{"formula": "triclinic Ge₄Se₃S", "sg": "P-1, triclinic", "case": "substitutional C impurity at the Ge site (CGe), atomically ordered alloy, substitution at the 2i Wyckoff site, 3 neighbouring Se atoms, average site–Se distance 2.55 Å", "xc": "DD-RSH-CAM", "transition level above valence band (+1/0) [eV]": 0.62, "transition level below conduction band (+1/0) [eV]": 0.80}